Calculated properties

When a substitutional Se impurity at the N site in wurtzite aluminum nitride (direction-averaged, q = +1, n_def = 1e20 cm⁻³, carrier-phonon scattering not included) is calculated with r2SCAN + T-matrix and Boltzmann transport (remark: this method missed its lab check on dopants that give free carriers; the defect's scattering is probably a little low), the 300 K lattice thermal conductivity with phonon MFPs boundary-limited to 20 nm is 27.2 W m-1 K-1, the 300 K lattice thermal conductivity with phonon MFPs boundary-limited to 100 nm is 53.1 W m-1 K-1 and the 300 K lattice thermal conductivity with phonon MFPs boundary-limited to 1000 nm is 82.4 W m-1 K-1.
We ran r²SCAN on an O atom (bonded to 2 In, 1 Ga and 1 Zn; 2.90 Å from the defect) at an O vacancy holding one H (charge +1; as H on metal; the missing O was bonded to 2 In, 1 Ga and 1 Zn; nearest metals Zn at 1.9 Å, In at 2.2 Å, Ga at 2.4 Å, In at 2.6 Å and Zn at 3.1 Å) in amorphous mixed oxide of indium, gallium and zinc in the atomic proportions 2:1:2 (remark: not checked against measurements; a learned potential made the glass; without the cell's charged background, about 0.2 eV higher per unit of positive charge; with the core hole its sign may differ) and found that its initial-state contribution to the O 1s binding energy shift from the average over O atoms in the defect-free film is 0.44 eV and its initial-state O 1s core-level binding energy shift relative to the same atom in the defect-free structure is -0.06 eV.
We ran rev-vdW-DF2 on the reaction Cu(C2H5)* + H* → Cu* + C2H6* on Al-terminated θ-CuAl2(001) and found that its stretched Cu-C bond length in the TS geometry (bond breaking) is 2.09 Å, its d(C–H) at the transition state for the incipient bond is 1.69 Å, its absolute value of the transition-state imaginary frequency, frozen slab is 1043 cm^-1, its Q_ads^TS (Bader, net) is -0.90 e and its zero-point energy correction to the forward activation energy is 0.00 eV.
We ran HISS on the Ge self-interstitial in zinc blende Si0.5Ge0.5 (alloy with ordered site occupancy, spin-only moment 0 μ_B at charge state +2, 1 μ_B at charge state +1) (remark: one charge is never the lowest (negative U); such values missed their lab check) and found that its vertical luminescence energy for conduction-band electron capture, initial defect charge +2 is 0.26 eV, its E_abs for electron photoemission to the conduction band from q = +1 (vertical) is 0.48 eV, its photon energy of vertical emission on hole capture at charge +1, if radiative is 0.87 eV and its vertical excitation energy from the VBM to the defect level, initial charge state +2 is 1.09 eV.
When one Fe atom on a substrate-free 1T-HfSe2 single layer with an isolated Se vacancy in the upper atomic plane of Se is calculated with RPBE on r2SCAN+rVV10 geometries (remark: not checked against measurements; assumes that the spin changes freely), the permeation barrier through the sheet from the upper side, relative to the adsorption site where the atom lands is 0.83 eV and the Ea for penetration of the sheet from below, from the landing site is 1.31 eV.
We ran rev-vdW-DF2//r2SCAN+rVV10 on PH3 adsorbed on a-Si3N4 surface bearing 4.3 NH2 groups and 4.3 NH groups per nm² (cell footprint 1.16 nm²) (remark: not checked against measurements; one patch of a glass that a learned potential made; the slab has a lower form) and found that its E_ads of the molecule (negative = bound) is -0.31 eV.
We ran HSE06 on r2SCAN+rVV10 geometries on Hf0.5Zr0.5O2:Yb (Pca2₁, 18.8% cation-site substitution, 4.69% of O sites vacant for charge balance) (zero stress, single Hf13Zr13Yb6O61 SQS, homogeneous polarization switching via the tetragonal phase) (remark: not checked against measurements; the polar phase is strongly distorted; the tetragonal structure is distorted; the reversed state isn't stable) and found that its activation energy to reach the tetragonal phase is 15.0 meV per formula unit.
We ran scalar-relativistic r2SCAN on a single gas-phase pair of neutral Ge and Re atoms (lowest electronic state found, interaction energy divided by the bare nuclear Coulomb repulsion) (remark: not checked against measurements) and found that its V(r)/[Z₁Z₂e²/(4πε₀r)] at a separation of 0.8 Å is 0.0110 and its V(r)/[Z₁Z₂e²/(4πε₀r)] at a separation of 0.9 Å is 0.00751.
We ran RPBE on an Al_Ni substitutional defect at the Σ7 (321)[-111] symmetric tilt GB in NiAl (CsCl type) (0.92 nm² per antisite atom) (remark: not checked against measurements) and found that its ΔW_sep per antisite atom (Rice-Wang, negative for embrittlement), antisite atom at its as-cleaved position is -0.32 eV.
When the gas-phase reaction Ge(tBu)4 → GeH(tBu)3 + Me2C=CH2 is calculated with PBE0-D3(BJ) (remark: not checked against measurements), the ΔH_rxn at 298 K is 61.6 kJ/mol and the entropy of reaction at 298 K and 1 bar is 221 J/(mol K).
When the gas-phase reaction ZnCl → Zn + Cl is calculated with a collision-limit estimate on CCSD(T)//PBE0-D3(BJ) (remark: not checked against measurements), the upper bound on log10(k∞/s⁻¹) at 200 °C is -8.0, the upper bound on log10(k∞/s⁻¹) at 300 °C is -4.2 and the upper bound on log10(k∞/s⁻¹) at 400 °C is -1.5.
We ran DD-PBE0 on HSE06 geometries on a substitutional Au impurity in c-silicon (charge 0, spin 1/2, about C1 symmetry, nucleus: Si with 3 Si at 2.33 to 2.38 Å and 1 Au at 2.44 Å, 3.97 Å from the atom with the most spin) (remark: not the lowest state that a search found; the ground state is unsure; the isotropic part lacks core polarization) and found that its ²⁹Si isotropic hf coupling (Axx + Ayy + Azz)/3 is -59.3 MHz and its anisotropic part b of the silicon-29 hyperfine interaction (where A∥ = a + 2b) is -18.2 MHz.
We ran PBEsol on rescaled r2SCAN geometries on diffusion of interstitial H in cubic TiN (titanium nitride) (Fm-3m, cubic) (remark: not checked against measurements) and found that its activation barrier for 3D migration neglecting zero-point vibrational energy is 0.31 eV and its 3D diffusion barrier with r2SCAN zero-point correction is 0.33 eV.
We ran r2SCAN with semicore states on an In atom (bonded to 6 O at 2.08 to 2.33 Å) in amorphous InGaO_x (In/Ga = 3/1) (quenched structure 2, no defects) (remark: such values missed their lab check, which had only other elements; a learned potential made the glass) and found that its ¹¹⁵In nuclear quadrupole coupling constant (C_Q) is 328 MHz.
When the reaction O-H* + MoO2Cl2 → O-MoO2Cl* + HCl at a full inhibitor layer of pivalic acid (bound by tBuCOOH + OH* → C5H9O2* + H2O; 3.6 per nm²), less one molecule per cell, on OH-terminated amorphous Al2O3 (7.2 OH nm⁻²) (1.11 nm² surface unit cell, gas-phase pressure of 10 Pa) is calculated with transition-state theory on HSE06-D3(BJ)//r2SCAN+rVV10 (remark: not checked against measurements; from a constrained structure, not a true saddle; one patch of a glass that a learned potential made; the slab has a lower form; the true top may be higher; with estimated vibrations), the activation energy for reaction out of the adsorbed state from the Arrhenius equation at 400 °C is 1.05 eV, the lg(k/s⁻¹) for the reaction starting from the adsorbed state, 400 °C is 5.4 and the log10 of the reactive sticking coefficient at 400 °C is -3.8.
We ran r2SCAN+rVV10 on Hf(NMe2)4 adsorbed on Ge(100)-(2×1), with one Cl on each dimer atom (0.78 intact molecules per nm²) (remark: the gap nearly closes, so it's sensitive to the cell and method; at best metastable, as a reacted form is lower in r2SCAN+rVV10) and found that its E_def,surf is 0.01 eV, its distortion energy of the adsorbate, E_dist,ads is 0.02 eV, its interaction energy (E_int) of the distorted fragments, adsorbate and surface is -0.66 eV and its nonlocal dispersion component of E_ads is -0.46 eV.
When CsCl-type AgSc (r²SCAN geometry) is calculated with PBEsol + Boltzmann transport with a constant mean free path (remark: the same calculation in r2SCAN missed its lab check), the apparent carrier concentration from the magnitude of the mean Hall coefficient at 295 K is 16.7 ×10²² cm⁻³ and the μ_Hall/ℓ (T = 295 K, MFP ℓ in nm) is 0.362 cm2/V·s.
When an O atom (bonded to 1 In and 2 Zn at 1.91 to 2.14 Å) in amorphous mixed oxide of indium, gallium and zinc in the atomic proportions 1:1:2 (quenched structure 4, no defects) is calculated with r²SCAN (remark: such values missed their lab check; a learned potential made the glass), the NQCC C_Q for ¹⁷O is 2.82 MHz and the quadrupole asymmetry parameter η is 0.57.
We ran RPBE//rev-vdW-DF2 on the reaction Pt(CH3)3Cp(g) + SiH3CH3(g) → PtSi(s) + CpH(g) + 2 C2H4(g) + 3 H2(g) (remark: this method missed its lab check, putting depositions too far uphill) and found that its E_elec(products) − E_elec(reactants) is -0.35 eV, its Gibbs reaction energy at 200 °C, all gases at 1 bar each is -3.05 eV, its Gibbs reaction energy at 300 °C, all gases at 1 bar each is -3.52 eV and its Gibbs reaction energy at 400 °C, all gases at 1 bar each is -3.99 eV.
When a substitutional Cr impurity at the Ti site in anatase (titanium dioxide) (minimum-energy configuration at every charge state) is calculated with r²SCAN (remark: not checked against measurements), the (+/0) defect level above the top of the valence band is 0.97 eV, the shift per unit pressure of the (+1/0) defect level measured from the valence band edge, ET − EV is -6 meV/GPa and the linear pressure coefficient of E_CBM − ε(+1/0) is 3 meV/GPa.
We ran RPBE//rev-vdW-DF2 on the reaction CH2NH2* → CHNH2* + H* on W(110) (remark: not checked against measurements) and found that its ΔrE for separately adsorbed species is -0.39 eV.
When the gas-phase electron-impact dissociative ionization CHBr3 + e⁻ → Br⁺ + CHBr2 + 2e⁻ is calculated with PBE0-D3(BJ)//ωB97X-D3(BJ), the 0 K thermochemical threshold energy is 14.23 eV.
We ran RPBE + transition-state theory with a kT/h prefactor on a Si dangling bond back-bonded to three O atoms near the interface of SiO2 on the polar (0001) and (000-1) faces of 4H-SiC (4.6 Å into the amorphous SiO2 from interface 1, the Si face, (0001), of 4H-SiC against SiO2, total charge 0, reaction: Si• + HF → Si-F + H) (remark: one path at one site in one model; the released atom ends up bonded, not free; an end point may not be fully relaxed; more than one step, with one saddle converged; not checked against measurements) and found that its log10 of the reverse-reaction rate per second with zero-point vibrational energy correction, 125 °C is -29.7 and its log10 of the reverse-reaction rate per second with zero-point vibrational energy correction, 400 °C is -12.1.
We ran r2SCAN+rVV10 on the reaction Mo(MeCp)(CO)2(NO) → Mo(MeCp)(CO)2* + NO* (Mo(MeCp)(CO)2(NO) = dicarbonyl(methylcyclopentadienyl)(nitrosyl)molybdenum) on bare Co(0001) surface (cell footprint 0.84 nm²) (remark: other bonds change too) and found that its Bader charge of the reacting Co atom at the transition state is -0.04 e, its Bader charge of the reacting Mo atom at the transition state is 1.35 e and its Bader charge of the reacting N atom at the transition state is -0.32 e.